Simulation summary

hydrogen interstitial in low-density a-InGaZnO4 with a density of 5.53 g cm⁻³, 168-atom sample no. 5
functional: HSE06 (relaxed in HSE06) + transition-state theory with r2SCAN prefactors
remark: a learned potential made the glass; the activation energy is too high, to judge by measurements
log10 of the defect's diffusivity in cm²/s (charge +1, at 100 °C): -21.5
log10 of the defect's diffusivity in cm²/s (charge +1, at 200 °C): -17.3
log10 of the defect's diffusivity in cm²/s (charge +1, at 300 °C): -14.6
log10 of the defect's diffusivity in cm²/s (charge +1, at 400 °C): -12.7